With ωB97X-D3(BJ), we obtain for the gas-phase ligand exchange MnCp2 + AlH3 → MnHCp + AlH2Cp an Al–H interatomic distance for the bond undergoing reaction in the second reactant of 1.59 Å, a MBO of the reacting Al–H bond in reactant 2 of 0.95 and a Hirshfeld charge of the aluminum atom in the second reactant of 0.49 e.